Calculated properties

rev-vdW-DF2 run on MoO₂F₂ on the (110) surface of molybdenum precovered with 10.7 NH species per nm², 1.12 nm² cell (remark: the layer rearranges into a higher form than its reference, and a lower one may exist) finished: nearest-neighbor distance from adsorbate Mo to surface Mo = 2.62 Å, smallest bond length between O of the adsorbate and Mo of the surface = 2.08 Å, largest Mo-F bond length inside the adsorbate = 1.95 Å, largest Mo-O bond length inside the adsorbate = 2.08 Å